Task: estimate the r2SCAN result for Hf3Mo2WC3N3 in P31m (remark: doubtful: it includes the strain energy of another functional's geometry).
Answer: enthalpy of mixing ΔH_mix from the P3m1 end members HfMoCN and HfWCN -0.886 meV per atom